Calculated properties

Compound; Space group; Method; Result
YWN3; C2/m, monoclinic; DFT-r2SCAN; "electron m* (∥ b) 0.23 m_0; c-axis electron effective mass 0.59 m_0"
Sr5V2N6; C2/c; DFT-r2SCAN; "electron effective mass along an axis tilted 9 degrees from [10−1] 0.96 m_0; electron m* (∥ b) 2.5 m_0; me* at 23° from the (100) plane normal 3.2 m_0"
Ca2IrH5; I4mm, tetragonal; DFT-r2SCAN; "in-plane electron effective mass m*ab 0.71 m_0; c-axis electron effective mass 0.55 m_0"
CaBeSi2O6; C2/c, monoclinic; DFT-r2SCAN; "electron m* (∥ b) 0.52 m_0; c-axis electron effective mass 0.54 m_0; me* (⊥ bc) 0.54 m_0"
Tl3HoSb2Se6; C2/m, monoclinic; r2SCAN+rVV10; "electron effective mass along an axis tilted 7 degrees from [10−1] 0.13 m_0; electron m* (∥ b) 0.33 m_0; electron effective mass along an axis tilted 13 degrees from [101] 0.38 m_0"
SrPb2O2Br2; C2/m, monoclinic; r2SCAN+rVV10; "effective mass mn* for electrons 3° away from the a axis 0.42 m_0; electron m* (∥ b) 0.53 m_0; electron m* at 3° relative to the a–b plane normal 0.89 m_0"
NH4SCN; P21/c; r2SCAN+rVV10; "electron m* (∥ b) 0.74 m_0; electron effective mass along an axis tilted 32 degrees from [10−1] 1.5 m_0; electron effective mass along an axis tilted 24 degrees from [101] 2.6 m_0"
Tl2HgPaI6; R3, rhombohedral; r2SCAN+rVV10; "in-plane electron effective mass m*ab 20 m_0; c-axis electron effective mass 16 m_0"
Tl2CaBr8; C2/m, monoclinic; r2SCAN+rVV10; "me* at 2° from the (100) plane normal 0.28 m_0; electron m* (∥ b) 0.45 m_0; electron effective mass at 2° from the c axis 0.77 m_0"
KRuCl6; R-3, rhombohedral; r2SCAN+rVV10; "in-plane electron effective mass m*ab 6.5 m_0; c-axis electron effective mass 6.5 m_0"
C12H12N4O3; P-1, triclinic; r2SCAN+rVV10; "electron effective mass along an axis tilted 3 degrees from [01−1] 0.88 m_0; electron effective mass along an axis tilted 6 degrees from [011] 6.8 m_0; me* at 4° from the (100) plane normal 9.9 m_0"
Ra2GaGeN; P21/m, monoclinic; r2SCAN+rVV10; "electron m* (∥ b) 0.30 m_0; me* along [101] 0.44 m_0; electron effective mass along an axis tilted 16 degrees from [10−1] 0.92 m_0"
K3Ce2AcS6; C2/m, monoclinic; r2SCAN+rVV10; "me* at 14° from the (100) plane normal 7.8 m_0; electron effective mass at 14° from the c axis 9.0 m_0; electron m* (∥ b) 9.2 m_0"
Ca2ZnN2; I4/mmm, tetragonal; DFT-r2SCAN; in-plane electron effective mass m*ab 0.83 m_0
CuMo2O7; P2/c, monoclinic; DFT-r2SCAN; "c-axis electron effective mass 2.5 m_0; electron m* (∥ b) 3.1 m_0"
RbAg2VCl8; P-1; r2SCAN+rVV10; "electron effective mass along an axis tilted 22 degrees from [011] 1.8 m_0; electron effective mass along an axis tilted 18 degrees from [01−1] 14 m_0; me* at 18° from the (100) plane normal 32 m_0"